Computed values

At the MACE-MPA-0 (machine-learned potential) level, MgCdZn2Se4 (Cm) shows a volume of 26.2 Å³ per atom.
At the DFT (r2SCAN) level, a neutral Pd vacancy (site 4 of 7) in Pd13In3 (Amm2) (32-atom cell) shows a mean outward shift of the defect site's first shell of neighbours of -0.029 Å and a largest shift of a host atom of 0.153 Å.
At the PET-MAD-S 1.6 (machine-learned potential) level, the Ag3Te (311) surface (No. 221) (film thickness 7.7 Å) shows a surface energy of 0.29 J/m².
At the DFT (r2SCAN) level, the RbVO3 (010) surface (No. 57) (film thickness 17.0 Å) shows an electron affinity of 3.32 eV.
According to DFT-PBEsol, the (100) surface of CsNa2H3 (Immm) (8.2 Å film) has an electron affinity of 0.93 eV.
According to PET-OMat-S (machine-learned potential), the NbWMo3 (110) surface (No. 107) (film thickness 6.7 Å) has a surface energy of 2.82 J/m².
According to DFT (LDA), Zr2RhAu6 (C2/m) has a density of states within about 0.2 eV of the Fermi level of 0.414 states/eV per atom.
At the DFT (LDA) level, the MgCd2STe2 (11-20) surface (No. 156) (film thickness 4.4 Å) shows an electron affinity of 3.56 eV.
At the PET-OMat-S (machine-learned potential) level, Zr5TiPd10 (I4mm) shows an elastic Debye temperature of 233.9 K.
At the MACE-MPA-0 (machine-learned potential) level, the Sr2PtAl (11-20) surface (No. 160) (film thickness 10.8 Å) shows a surface energy of 0.53 J/m².
According to hybrid DFT (HSE06), neutral V_Hg in AgHgF6 (No. 2) (32-atom cell, chemical potentials of the pure elements) (remark: doubtful: it includes the strain energy of another functional's geometry) has a formation energy of 5.38 eV.
According to DFT-PBEsol, Se_S in Ag3AsS4 (No. 121) (1 out of 32) has a substitution energy of 0.16 eV.
At the PET-OMat-S (machine-learned potential) level, Hg_Ga (next to 2 Al and 3 Ga) in LaGa6Al (No. 123) (1 out of 24) shows a substitution energy of 0.27 eV.
At the DFT-PBEsol level, the AgCuZn2 (100) surface (No. 119) (film thickness 5.6 Å) shows a calculated band gap of 0.00 eV.
At the DFT (r2SCAN) level, Cd8SO4SeTe2 (No. 6) (remark: doubtful: the cell and its end members may not have kept one structure) shows an energy of mixing from Cd8S5SeTe2 and Cd8O5SeTe2 in the Pmm2 structure of 30.06 meV/atom.
At the DFT (r2SCAN) level, Lu_Mo in rocksaline MgMoN2 (1 out of 8) shows a calculated gap between filled and empty levels of 0.000 eV.
According to DFT (r2SCAN), the La2Pd6Sn (10-11) surface (No. 164) (film thickness 11.6 Å) has a work function of 2.77 eV.
At the DFT-PBEsol level, the WAlO4 (100) surface (No. 65) (film thickness 6.3 Å) shows a work function of 7.02 eV.
According to DFT (r2SCAN), a (001) film of NiSi (about 8 Å thick, with Ti for the outermost Ni) has a work function of 4.40 eV.
According to DFT (r2SCAN), ordered AlP0.5As0.5 (No. 2) has a volume of 17.0 Å³ per atom.
At the N12-SX level, the (11-20) surface of InAl3P2Sb2 (R3m) (6.3 Å film) shows a calculated smallest direct gap of 0.682 eV.
According to DFT (r2SCAN), the Rb2Cd2OSe2 (010) surface (No. 12) (film thickness 8.5 Å) has a surface energy of 0.46 J/m².
According to DFT (r2SCAN), Na_Sr (9-fold site) in Sr5Ag2In (No. 69) (1 out of 20) has a lattice constant a of 12.12 Å, a lattice constant b of 12.13 Å, a lattice constant c of 15.82 Å, a mean distance from the doped site to its 9 nearest neighbours of 3.652 Å and a change in volume per atom of -1.090 %.
According to DFT (r2SCAN), S_Se in a sheet of TeSe2 (1 out of 24) (remark: doubtful: it includes the strain energy of another functional's geometry) has a substitution energy of 0.11 eV.